{"formula": "Rh6SnPb", "sg": "C2/m", "case": "C2/m order", "xc": "DFT (r2SCAN)", "formation energy [eV/atom]": -0.1}
{"formula": "monoclinic GaTl₂Cs₃O₆", "sg": "C2/m, #12", "case": "+1.5% biaxial strain parallel to (010), zero out-of-plane strain", "xc": "DFT (PBEsol)", "calculated smallest direct gap [eV]": 1.204}
{"formula": "CBrAs", "sg": "R3m", "case": "-1.5% biaxial strain in the (0001) plane", "xc": "rVV10", "remark": "doubtful", "electron effective mass [m_e]": 0.95}
{"formula": "tetragonal HgSn₄Se₅", "sg": "I4/mmm, #139", "xc": "GAM", "density of states within about 0.2 eV of the Fermi level [states/eV per atom]": 0.300}